Task: estimate the DD-PBE0 result for low-density amorphous InGaZnO₄ (5.24 g/cm³) with one O atom replaced by N (for EF at the conduction band minimum and ½N₂ and ½O₂ reservoirs, at the oxygen site formerly bound to gallium at 1.86 and 1.90 Å and zinc at 2.03 and 2.27 Å) (remark: a learned potential made the glass; not checked against measurements, and a related check on crystals missed; a single hole may be bound too weakly; one site in one model).
Answer: formation energy at charge 0 4.70 eV

Task: estimate the RPBE//rev-vdW-DF2 result for RuHF₄ on the (0001) surface of ruthenium (remark: the same calculation in rev-vdW-DF2 missed its lab check).
Answer: formation energy relative to Ru(s), HF(g) and H₂(g) 0.91 eV

Q: What does RPBE//rev-vdW-DF2 give for atomic H adsorbed on Mo(110) precovered with 11.4 H per nm² (1.75 nm² cell) (remark: the same calculation in rev-vdW-DF2 missed its lab check on clean surfaces)?
A: The formation energy relative to H₂(g) is -0.58 eV.

Q: What does RPBE//rev-vdW-DF2 give for Rh(CH3C(O)CHC(CH2)O)(acac)2 adsorbed on Rh(211) (acac: acetylacetonate) (remark: the same calculation in rev-vdW-DF2 missed its lab check)?
A: The formation energy referenced to solid Rh and gas-phase CH₄, H₂O and H₂ is 20.01 eV.

Q: What does optB88-vdW//rev-vdW-DF2 give for Ir(CF3C(O)CC(CF3)O) adsorbed on Ir(211) (remark: the same calculation in rev-vdW-DF2 missed its lab check)?
A: The ΔEf (vs. Ir(s), H₂O(g), CH₄(g), HF(g), H₂(g)) is 8.42 eV.

Q: What does HISS give for an O₂ molecule at an interstitial site in amorphous InGaZnO with an In:Ga:Zn ratio of 2:1:3 (at a site beside a void where it rests at charge 0 as a triplet O2 molecule, with O bonded to Zn at 2.39 Å, and O bonded to Zn at 2.20 Å, Zn at 2.35 Å, Fermi level at the conduction band minimum, against O2 gas) (remark: a learned potential made the glass; not checked against measurements, and a related check on crystals missed; without dispersion; one site in one model)?
A: The formation energy at charge 0 is 1.56 eV, the formation energy at charge -1 is 0.38 eV and the formation energy at charge -2 is -0.95 eV.